Simulation summary

Sc5GeS5 [C2/m, #12] / r2SCAN / bulk elastic modulus: 83 GPa
Ba2H3I [P-3m1, #164] / r2SCAN / bulk elastic modulus: 29 GPa
strontium calcium sulfide (Sr3CaS4) [Cmmm, #65] / r2SCAN / bulk elastic modulus: 54 GPa
Pd2Au3 intermetallic [Cmcm, #63] / r2SCAN / bulk elastic modulus: 164 GPa
UIn3 [Pm-3m] / r2SCAN / bulk elastic modulus: 69 GPa
potassium lithium antimonide (KLi2Sb) [Fm-3m, #225] / r²SCAN+rVV10 / bulk elastic modulus: 28 GPa
copper manganese chloride (CuMnCl3) [R-3, #148] / r²SCAN+U / bulk elastic modulus: 22 GPa
Al2SiS [I-42d, #122] / r2SCAN / bulk elastic modulus: 71 GPa
Cd4TeS3 [Pmn21] / r²SCAN+rVV10 / bulk elastic modulus: 57 GPa
Mg14ZnGa [P-6m2] / r2SCAN / bulk elastic modulus: 43 GPa
Sr7Hf(BO3)6 [R-3] / r2SCAN / bulk elastic modulus: 43 GPa
H-LaBO3 [P21/m] / r2SCAN / bulk elastic modulus: 111 GPa
Mn3Pt5 [Cmmm] / r2SCAN / bulk elastic modulus: 200 GPa
titanium vanadium oxide (TiV3O9) [P2_1, #4] / r²SCAN+U / bulk elastic modulus: 79 GPa
K2NiF4-type Sr2CoO4 / r2SCAN / bulk elastic modulus: 130 GPa
yttrium bismuth telluride (YBiTe3) [R3m, #160] / r²SCAN+rVV10 / bulk elastic modulus: 30 GPa